Computed values

Q: What does r2SCAN give for InPd6Zn3 (P21/m)?
A: The mean Bader basin volume (Pd) is 16.5 Å³, the mean Bader basin volume (Zn) is 11.2 Å³ and the mean Bader basin volume (In) is 15.3 Å³.